single F_Ir defect on a site 4.6 Å under the stepped (211) surface of Ir | BEEF-vdW on rescaled rev-vdW-DF2 geometries (remark: the same calculation in rev-vdW-DF2 missed its lab check on pure metals) | E_sub (F from HF(g) − ½H2(g), Ir to Ir(s)) 4.34 eV
gas-phase dissociative ionization e⁻ + SiMe2(NEtMe) → SiMe2 + NEtMe⁺ (rearranged) + 2 e⁻ | B2GP-PLYP-D3(BJ)//ωB97X-D3(BJ) (remark: not checked against measurements) | thermochemical threshold at 0 K 8.11 eV
wurtzite-type AlN with magnesium substituted on 12.5% and silicon on 12.5% of the cation sites, σ = 0, single SQS configuration, Al36Mg6Si6N48 | r2SCAN+rVV10 (remark: the same calculation in HSE06 missed its lab check) | computed band gap E_g (counting any defect levels) 3.6 eV
Zr single atom on defective free-standing graphene with one C vacancy | RPBE on r2SCAN+rVV10 geometries (remark: the same calculation in r2SCAN+rVV10 missed its lab check) | E_bind at the most favourable binding site, free-atom reference, positive when bound 7.86 eV | E_TS (through-sheet penetration, free atom = 0) -3.01 eV | energy change from an adatom on the pristine sheet to the most stable site -6.47 eV | energy of the penetration transition state referenced to the adatom on the pristine sheet -1.62 eV
gas-phase reaction Ru(EtCp)(dmpd) + Si(OH)4 → Ru(OSi(OH)3)(dmpd) + EtCpH, second reactant: a molecular model of a silanol, in a model with no Si-H; surface modeled: silica; EtCpH: 1-ethylcyclopentadiene, dmpd: 2,4-dimethylpentadienyl | transition-state theory with Eckart tunneling on ωB97M-V//ωB97X-D3(BJ) (remark: not checked against measurements; part of the path wasn't followed, so the barrier may be higher) | high-pressure-limit log₁₀(reaction efficiency per collision) at 100 °C -27.9 | high-pressure-limit log₁₀(reaction efficiency per collision) at 200 °C -23.4 | high-pressure-limit log₁₀(reaction efficiency per collision) at 300 °C -20.5 | high-pressure-limit log₁₀(reaction efficiency per collision) at 400 °C -18.5
amorphous In-Ga oxide (In:Ga = 1:1), In atom (bonded to 5 O at 2.04 to 2.16 Å) (the higher in coupling of 2 such), defect-free, quenched sample 4 | r2SCAN meta-GGA (remark: such values missed their lab check, which had only other elements; a learned potential made the glass) | QCC C_Q for In-115 182 MHz | quadrupolar asymmetry 0.33
a free-standing (001) film of 6 cation layers cut from polar orthorhombic (Pca21) Hf0.5Zr0.5O2, polar axis c, Hf and Zr in alternate planes, 1×2 cell, with 2 × (OH⁻ added on the positive face and H⁺ added on the negative face), doped with 2 La for Hf and 1 O vacancy per 53 Å² cell, dopants in the middle layers | one-shot HSE06 on r2SCAN+rVV10 orbitals and geometries (remark: not checked against measurements; the doped film is only metastable) | energy to incorporate lanthanum from hexagonal La2O3 while expelling monoclinic HfO2 0.239 eV per La
hexafluoroacetylacetone (enol) adsorbed on dried amorphous SiO2, with strained, exposed Si and 1.4 free OH per nm², intact molecule, surface coverage 0.69 nm^-2 | HSE06-D3//r2SCAN+rVV10 (remark: the same calculation in r2SCAN+rVV10 missed its lab check; one small patch, and a learned potential made the glass; the surface is metastable, as it has a lower form; at best metastable, as a reacted form is lower in r2SCAN+rVV10) | binding energy to the surface (negative if bound) -0.78 eV
In-Ga-Zn oxide (amorphous, 2:1:1 metal atomic ratio), O atom (bonded to 2 In and 2 Zn; 3.52 Å from the defect) at an O vacancy (charge +2; the missing O was bonded to 1 In, 1 Ga and 2 Zn; nearest metals Zn at 1.9 Å, In at 2.4 Å, Zn at 2.8 Å, Ga at 2.8 Å and Ga at 3.6 Å) | r2SCAN meta-GGA (remark: not checked against measurements; a learned potential made the glass; includes a lasting rearrangement of the glass; without the cell's charged background, about 0.2 eV higher per unit of positive charge; with the core hole its sign may differ) | initial-state oxygen 1s core-electron binding energy minus its mean value in the film without defects 0.47 eV | O 1s binding energy shift in the initial-state approximation, relative to the same atom without the defect 0.10 eV
amorphous InGaZnO4 of low density (5.24 g/cm³), Ga atom (with a share of the trapped electrons; neighbours O at 1.90, 1.92 and 1.95 Å; nearest metal Zn at 2.55 Å; 1.58 Å from the defect) at an O vacancy (charge 0; the missing O was bonded to 1 Ga and 2 Zn; nearest metals Ga at 1.6 Å, Zn at 1.7 Å, Zn at 2.1 Å, Zn at 2.9 Å and Ga at 3.0 Å) | LAK on r2SCAN geometries (remark: such values missed their lab check; a learned potential made the glass; includes a lasting rearrangement of the glass; the sign means little, as η is near 1) | gallium-71 quadrupolar coupling C_Q -16.1 MHz | quadrupolar asymmetry 0.88
bare TiN(100), Mo(C6H6)2 adsorbed on a full inhibitor layer of butanethiol (bound by BuSH → C4H9S* + ½ H2; 5.6 per nm²), less one molecule per cell,, 1.78 nm² cell | transition-state theory on r2SCAN+rVV10 (remark: not checked against measurements; a structure isn't fully relaxed; the reference layer relaxed to a lower form; with estimated vibrations) | Arrhenius E_des for intact molecular desorption at 250 °C 0.49 eV | log10 of the frequency factor for molecular desorption in s⁻¹ at 250 °C 16.4 | common logarithm of k_des in s⁻¹ for the molecularly adsorbed species leaving intact at 150 °C 10.6 | common logarithm of k_des in s⁻¹ for the molecularly adsorbed species leaving intact at 250 °C 11.7 | common logarithm of k_des in s⁻¹ for the molecularly adsorbed species leaving intact at 350 °C 12.5
free-standing graphene sheet with one S atom on it and a V_6 pore (one missing hexagon) whose 6 edge atoms are replaced by O | rev-vdW-DF2 on r2SCAN+rVV10 geometries (remark: r2SCAN+rVV10 missed the one such barrier measured; assumes that the spin changes freely; partly strain, at r2SCAN+rVV10's lattice constant) | activation energy for crossing the sheet from the site where it lands 1.96 eV
3-layer stack of InSe in AbbA CaaC AbbA stacking, bottom-up stacking notation, uppercase anions | HSE06 on r2SCAN+rVV10 geometries (remark: not checked against measurements) | fraction of the CBM state localized on layer 2 from the bottom 40 % | fraction of the CBM state localized on layer 3 from the bottom 30 %
Rh (Fm-3m), under (110)[001] shear, all other stress components relaxed | r2SCAN meta-GGA (remark: run without spin, though a magnetic state lies lower at the highest stress) | elastic strain energy per atom at a shear strain of 1.4% 1.7 meV atom⁻¹ | elastic strain energy per atom at a shear strain of 3.5% 10.3 meV atom⁻¹ | elastic strain energy per atom at a shear strain of 7% 40.9 meV atom⁻¹ | elastic strain energy per atom at a shear strain of 10.5% 90.0 meV atom⁻¹
amorphous In2O3, O atom (bonded to 3 In; 2.60 Å from the defect) at an O vacancy holding two H (charge 0; as two H on metals; the missing O was bonded to 4 In; nearest metals In at 2.0 Å, In at 2.1 Å, In at 2.9 Å, In at 3.2 Å and In at 3.6 Å) | LAK on r2SCAN geometries (remark: such values missed their lab check; a learned potential made the glass; the structure isn't a minimum in HSE06) | ¹⁷O quadrupolar coupling constant C_Q 4.91 MHz
silicon oxycarbide (amorphous, 9 at% C, 0 at% H, model formula Si42C10O64), one He atom, at the bottleneck of one simulation cell, within a ring of 9 Si and 9 O, centered 2.43 Å from the nearest atom of the unperturbed glass, shortest contact He···O 2.46 Å | PBE0-D3(BJ) on r2SCAN+rVV10 geometries (remark: not checked against measurements; the glass is a bond-switching model) | percolation barrier for permeation through the glass, measured from the free gas 0.04 eV | diffusion energy barrier ΔE_diff (top of the easiest pathway through the glass, with the lowest-energy site as zero) 0.09 eV
a-TiO2 with an OH site density of 4.1 sites/nm², reaction C6H11O* + H* → C6H12O at a full inhibitor layer of 3-hexyne (bound by hexyne + H* → C6H11*; 2.7 per nm²), 1.46 nm² of surface per supercell | transition-state theory on optB88-vdW//r2SCAN+rVV10 (remark: r2SCAN+rVV10 missed its lab check on layers' densities and losses; one patch of a glass that a learned potential made; the loss may only thin the layer) | log10 of the net rate per site in s⁻¹ at 150 °C, ignoring competing reactions -7.2 | log10 of the net rate per site in s⁻¹ at 250 °C, ignoring competing reactions -2.2 | log10 of the net rate per site in s⁻¹ at 350 °C, ignoring competing reactions 1.2 | log10 of the net rate per site in s⁻¹ at 450 °C, ignoring competing reactions 3.7
AlN (P63mc), ordered alloy with B substituting for 1 of 6 Al atoms, wurtzite, charge-neutral Al5BN6 supercell, space group P31m, uniaxial tension along [0001], other stress components relaxed | r2SCAN meta-GGA (remark: past the peak, where the crystal may have given way) | volume strain ε_V in tension at ε = 9.1% 6.3 %
Cu_5 on clean MgO(100), energetically best mounded or standing shape | r2SCAN+rVV10 | smallest Cu-Cu separation within the cluster 2.30 Å | closest contact with a surface O atom 1.95 Å | net atomic charge summed over the cluster, Bader method -0.35 e | Σm_Hirshfeld over the cluster atoms (spin only) 0.8 μ_B | cluster adhesion energy referenced to the unrelaxed gas-phase cluster in its supported shape (positive means bound) 3.65 eV
hydroxylated m-ZrO2(-111) with 4.5 bridging OH/nm², reaction MoCl5 → MoCl4* + Cl* at a full inhibitor layer of acetylacetone (enol) (bound by Hacac + OH* → C5H7O2* + H2O; 3.0 per nm²), less one molecule per cell,, 1.33 nm² of surface per supercell | rev-vdW-DF2//r2SCAN+rVV10 (remark: not checked against measurements; an unconfirmed saddle; the reference layer relaxed to a lower form) | ΔE‡ relative to the separated reactants -1.24 eV | transition-state energy difference between the inhibited and uninhibited surfaces (inhibited − uninhibited, each at its best site) 1.24 eV
metathesis reaction TiI4 + SiH2Cl2 → TiHI3 + SiHCl2I in the gas phase | transition-state theory with Eckart tunneling on PBE0-D3(BJ)//ωB97X-D3(BJ) (remark: not checked against measurements) | log10 of the bimolecular rate constant in cm³/(molecule·s) at 100 °C (high-pressure limit) -28.1 | log10 of the bimolecular rate constant in cm³/(molecule·s) at 200 °C (high-pressure limit) -25.3 | log10 of the bimolecular rate constant in cm³/(molecule·s) at 300 °C (high-pressure limit) -23.4 | log10 of the bimolecular rate constant in cm³/(molecule·s) at 400 °C (high-pressure limit) -22.1
CrB-type ScSi (Cmcm), axes c < a < b | PBEsol + Boltzmann transport with electron-phonon scattering (remark: the same calculation in r2SCAN missed its lab check) | electrical resistivity due to phonon scattering at 295 K, current along a 44.0 μΩ·cm | b-axis phonon-limited resistivity at 295 K 28.1 μΩ·cm | c-axis phonon-limited resistivity at 295 K 8.43 μΩ·cm | phonon-limited electrical resistivity at 295 K from the direction-averaged conductivity 17.0 μΩ·cm | λ_mfp at 295 K, from ρλ/ρ_e-ph 9.03 nm
single gas-phase pair of neutral Sr and Bi atoms, putative electronic ground state | scalar-relativistic r2SCAN | energy gap between the two lowest electronic configurations found at 1.3 Å 0.05 eV | energy gap between the two lowest electronic configurations found at 1.4 Å 0.41 eV | energy gap between the two lowest electronic configurations found at 1.5 Å 0.82 eV | energy gap between the two lowest electronic configurations found at 2.2 Å 0.93 eV | energy gap between the two lowest electronic configurations found at 2.4 Å 0.26 eV | energy gap between the two lowest electronic configurations found at 2.6 Å 0.25 eV
splitting of chemisorbed SiBrI3 into adsorbed SiBrI2 and an iodine adatom on Si-terminated C54-type TiSi2(111) | harmonic transition-state theory on optB88-vdW//rev-vdW-DF2 (remark: the same calculation in rev-vdW-DF2 missed its lab check on barriers) | log10(k_1/s⁻¹), forward step, T = 200 °C 11.6 | log10(k_1/s⁻¹), forward step, T = 300 °C 11.9 | log10(k_1/s⁻¹), forward step, T = 400 °C 12.0 | log10 of the reverse rate constant in s⁻¹ at 300 °C, per site at unit coverages 1.1 | base-10 logarithm of the reactive sticking coefficient at 300 °C 0.0
elementary step H2O(ads) + Cl(ads) → HCl(ads) + OH(ads) on the Al-terminated (110) surface of Al3Ti | harmonic transition-state theory on r2SCAN+rVV10//rev-vdW-DF2 (remark: the same calculation in rev-vdW-DF2 missed its lab check on barriers; a lower minimum lies just before the saddle) | log10(k_f/s⁻¹) at 200 °C, per site at unit coverages 6.3 | log10(k_f/s⁻¹) at 300 °C, per site at unit coverages 7.2 | log10(k_f/s⁻¹) at 400 °C, per site at unit coverages 7.9
C2H2 adsorbate on the Co/Si-terminated CoSi(100) facet | detailed balance with unit sticking on r2SCAN+rVV10//rev-vdW-DF2 (remark: the same calculation in rev-vdW-DF2 missed its lab check on binding energies; the slab's lower magnetic state isn't used) | lg(k_des/s⁻¹) at T = 200 °C -6.2 | lg(k_des/s⁻¹) at T = 300 °C -2.1 | lg(k_des/s⁻¹) at T = 400 °C 0.8
glassy Ga2O3, Ga atom (with a share of the trapped electrons; neighbours O at 1.90, 1.95 and 2.06 Å; nearest metal Ga at 2.63 Å; 1.64 Å from the defect) at an O vacancy (charge 0; the missing O was bonded to 2 Ga; nearest metals Ga at 1.3 Å, Ga at 1.6 Å, Ga at 3.0 Å, Ga at 3.5 Å and Ga at 3.7 Å) | LAK on r2SCAN geometries (remark: such values missed their lab check; a learned potential made the glass; includes a lasting rearrangement of the glass) | gallium-71 quadrupolar coupling C_Q 28.3 MHz | quadrupolar asymmetry 0.87
NaAlGe (P4/nmm), crystal structure from r2SCAN | LAK + Boltzmann transport with a constant mean free path (remark: the same calculation in r2SCAN missed its lab check; so anisotropic that a polycrystal's value can lie far from the mean) | Hall carrier concentration n_H at 295 K (from the magnitude of the mean R_H) 0.0372 ×10²² cm⁻³ | Hall-effect mobility at 295 K per nm of carrier mean free path 18.1 cm² V⁻¹ s⁻¹
gas-phase dissociation W(NtBu)(NMe2)⁺ → W(NtBu) + NMe2⁺ | ωB97M-V//ωB97X-D3(BJ) (remark: not checked against measurements; a ground state's spin is unsure; spin-contaminated; the ion is taken intact, though it has a lower isomer) | dissociation energy at 0 K 6.03 eV
AlBrI3_ad → AlBrI2_ad + I_ad on Al-terminated γ-TiAl (110) | rev-vdW-DF2 (remark: this method missed its lab check) | E_a from the adsorbed reactant 0.05 eV
hydroxyl-covered (-111) face of monoclinic-phase HfO2 with 2.3 singly coordinated and 2.3 bridging OH species per nm², (dimethylamino)trimethylsilane adsorbed, 1.31 nm² of surface per supercell | r2SCAN+rVV10 | minimum N(molecule)–Hf(surface) distance 2.52 Å | largest Si-N bond stretch on adsorption 6 % | Bader net charge of the adsorbate 0.07 e
B2 ScPd | r2SCAN meta-GGA (remark: not checked against measurements) | Sc-s fraction of the projected DOS at the Fermi energy 10 % | Sc-p fraction of the projected DOS at the Fermi energy 5 % | PDOS_Sc-d(E_F)/ΣPDOS(E_F) 53 % | Pd-s fraction of the projected DOS at the Fermi energy 5 % | Pd-p fraction of the projected DOS at the Fermi energy 8 % | PDOS_Pd-d(E_F)/ΣPDOS(E_F) 18 %